HSE run on ordered In0.5Ga0.5As (space group P3m1), (11-20) slab, film thickness 8.4 Å finished: electron affinity = 3.75 eV
r²SCAN run on AlPO4 (space group P21), (001) slab, film thickness 9.0 Å finished: electron affinity = 3.89 eV
LDA run on In3PSb2 (space group Imm2), (010) slab, film thickness 6.7 Å finished: electron affinity = 4.69 eV
rSCAN run on zinc-blende Si0.5Ge0.5 (space group F-43m), (110) slab, 9.8 Å thick hydrogen-passivated film finished: electron affinity = 3.38 eV
HSEsol run on rutile TiO2, (001) slab, film thickness 7.4 Å finished: electron affinity = 3.71 eV [measured: TiO2 (rutile, P42/mnm): electron affinity = 3.9 eV (approximate)]
PW91 run on Na5Cl3I2 (space group C2/m), (100) surface, 6.1 Å film finished: electron affinity = 2.33 eV
GGA-PBE run on CuAlH4 (space group Cmmm), (100) slab, film thickness 5.9 Å finished: electron affinity = 4.10 eV
GGA-PBEsol run on chalcopyrite CuInSe2 (space group I-42d), (110) slab, film thickness 4.2 Å finished: electron affinity = 4.15 eV [measured: CuInSe2 (I-42d): electron affinity = 4.58 eV]
PBE+D3(BJ) run on MoCrO5S (space group Pm), two-dimensional structure, layer count 1 (remark: doubtful) finished: electron affinity = 6.45 eV
GGA-PBEsol run on CaHfO2F2 (space group R3m), (11-20) surface, 7.4 Å film finished: electron affinity = 1.49 eV
PBE+D3 run on ordered Mg0.5Zn0.5Cl2 (space group C2/m), two-dimensional structure, layer count 1 finished: electron affinity = 3.48 eV
PBE+rVV10L run on ordered GeS0.5Se0.25Te0.25, two-dimensional structure (remark: doubtful) finished: electron affinity = 3.34 eV